Ba2Ga3Ge (Fmmm) was studied in r²SCAN, where its ε2^inter(3 eV) equals 15 and its ε2^inter(5 eV) equals 8.2.

Within r²SCAN, Zr2Ga2Al (Fdd2) is found to have an ε2^inter(0.5 eV) of 45, an ε2^inter(0.75 eV) of 31, an ε2^inter(1 eV) of 24, an ε2^inter(1.25 eV) of 24, an ε2^inter(1.5 eV) of 24 and an ε2^inter(2 eV) of 20.

Hf2Zn2C (R-3m) was studied in r²SCAN, where its ε2^inter(0.5 eV) equals 18, its ε2^inter(0.75 eV) equals 29, its ε2^inter(1 eV) equals 42, its ε2^inter(1.25 eV) equals 48, its ε2^inter(1.5 eV) equals 52 and its ε2^inter(2 eV) equals 29.

Within r²SCAN, ZrMoP (Pnma) is found to have an ε2^inter(3 eV) of 20 and an ε2^inter(5 eV) of 11.

MoPt2Zn (P4/mmm) was studied in r²SCAN, where its ε2^inter(3 eV) equals 19 and its ε2^inter(5 eV) equals 9.9.

Ir2ZrIn (I4/mmm) was studied in r²SCAN, where its ε2^inter(3 eV) equals 19 and its ε2^inter(5 eV) equals 14.

Within r²SCAN, ordered Ba2Mg0.5Zn0.5 (P4/mmm) is found to have an ε2^inter(0.5 eV) of 43, an ε2^inter(0.75 eV) of 28, an ε2^inter(1 eV) of 24, an ε2^inter(1.25 eV) of 21, an ε2^inter(1.5 eV) of 17 and an ε2^inter(2 eV) of 7.3.

Within r2SCAN+rVV10, TlGaSnSe3 (Cmcm) is found to have an ε2^inter(0.5 eV) of 0.61, an ε2^inter(0.75 eV) of 3.8, an ε2^inter(1 eV) of 5.5, an ε2^inter(1.25 eV) of 4.8, an ε2^inter(1.5 eV) of 4.0 and an ε2^inter(2 eV) of 7.5.